At the r2SCAN+D3(BJ)-ATM level, Zn8AgSe9 (P1) (close pair) shows a defect–defect interaction energy (negative if attractive) of -0.225 eV.
At the rVV10 level, Cs6Na2Pb7Sb (P1, No. 1) (well-separated dopants) (remark: doubtful: it includes the strain energy of another functional's geometry) shows a defect–defect interaction energy (negative if attractive) of 0.110 eV.
At the hybrid DFT (HSE06) level, Sr3Ca5LuAs6 (C2/m, No. 12) (close dopant pair) (remark: doubtful: it includes the strain energy of another functional's geometry) shows a defect–defect interaction energy (negative if attractive) of -0.249 eV.
According to PET-OMat-S (machine-learned potential), Sc2Mo2Cr7Co (P21) (middle pair) has a defect–defect interaction energy (negative if attractive) of 0.027 eV.